gas-phase dissociative electron attachment e⁻ + Ru(EtCp)2 → Ru(EtCp)⁻ + EtCp by r²SCAN-D4//ωB97X-D3(BJ) (remark: not checked against measurements; a ground state's spin is unsure) → Eth (thermochemical, 0 K) 5.15 eV
isolated Fe atom on free-standing monolayer h-BN with a four-atom hole (one N and its 3 neighbours) passivated by one H on each of its 6 rim atoms by RPBE on r²SCAN+rVV10 geometries (remark: the same calculation in r2SCAN+rVV10 missed its lab check) → adsorption energy at the most stable site, relative to the isolated atom (positive = bound) -0.10 eV, ΔETS for atom permeation, referenced to the gas-phase atom 0.82 eV, energy relative to an adatom on the pristine sheet at its deepest site -0.05 eV, energy difference between the penetration transition state and an adatom on the pristine sheet, positive if the transition state is higher 0.68 eV
the reaction C2H6* → 2 CH3* on Si/Ti-terminated C54-TiSi2(131) (axes a < b < c) by harmonic transition-state theory on rev-vdW-DF2 (remark: this method missed its lab check on barriers) → log₁₀ of the forward rate constant kf (s⁻¹) at 200 °C -9.4, log₁₀ of the forward rate constant kf (s⁻¹) at 300 °C -5.7, log₁₀ of the forward rate constant kf (s⁻¹) at 400 °C -3.0, log10 of the site-normalized backward rate constant in s⁻¹ at unit coverages, 300 °C -4.4, common logarithm of the reaction probability per molecule striking the surface from the gas at 300 °C -15.8
Ru(0001), with a quarter layer of O in hcp hollows (2×2), C atom (bonded to H and 2 C, and to Ru of the surface) of intact adsorbed MgCp2, coverage 0.99 per nm² by RPBE ΔSCF on r²SCAN+rVV10 geometries (remark: not checked against measurements; partly dissociated, with a bond stretched by over 18%) → core-level C 1s binding-energy shift (relative to C bonded to H, 2 C and Mg in gaseous MgCp2, after adding the adsorbate-free surface's work function) -1.34 eV
amorphous InGaZnO4 (cooled at 3 K/ps), O atom (bonded to 2 In and 1 Ga; 3.35 Å from the defect) at an O vacancy holding one H (charge -1; as H on metal; the missing O was bonded to 2 Ga and 1 Zn; nearest metals Zn at 1.4 Å, Ga at 1.4 Å, Ga at 2.0 Å, Zn at 3.4 Å and Zn at 3.7 Å) by DFT (r2SCAN) (remark: not checked against measurements; a learned potential made the glass; it may ionize in a larger cell; metals trap two of the electrons, and in HSE06 such forms are almost never as stable as charge +1; without the cell's charged background, about 0.2 eV higher per unit of positive charge; with the core hole its sign may differ) → initial-state oxygen 1s core-electron binding energy minus its mean value in the film without defects -0.08 eV, change in the atom's initial-state O 1s binding energy on introducing the defect 0.05 eV
α-cristobalite SiO2(101) with single silanols (one OH per surface Si) at 4.9 per nm², reaction O-MoCl4* + BEt3 → O-MoEtCl3* + BEt2Cl (ligand swap with a co-reactant; following O-H* + MoCl5 → O-MoCl4* + HCl; the grafted Mo is bonded to one O of the surface), 1.63 nm² supercell by transition-state theory on r²SCAN+rVV10 (remark: not checked against measurements) → base-10 logarithm of the rate constant (s⁻¹) at 100 °C, with the adsorbed state as the initial state 2.2, base-10 logarithm of the rate constant (s⁻¹) at 200 °C, with the adsorbed state as the initial state 4.0, base-10 logarithm of the rate constant (s⁻¹) at 300 °C, with the adsorbed state as the initial state 5.1, base-10 logarithm of the rate constant (s⁻¹) at 400 °C, with the adsorbed state as the initial state 5.9
amorphous HfO2 on monolayer WS2, Hf atom (bonded to 5 O at 1.93 to 2.43 Å and 1 S at 2.94 Å; 1.4 Å into the amorphous HfO2 from the interface) in a stack by HSE06 on HSE06+D3(BJ) geometries (remark: one small model of the interface) → hafnium partial atomic charge (IAO scheme, ground state) 1.48 e
gas-phase reaction Rh(cod)Cp → Rh(cod) + Cp, cod: 1,5-cyclooctadiene by a collision-limit estimate on ωB97M(2)//PBE0-D3(BJ) with Lindemann falloff (remark: not checked against measurements; far from the other functionals) → log₁₀ kub (s⁻¹), upper bound at T = 300 °C and p(N2) = 100 Pa -19.2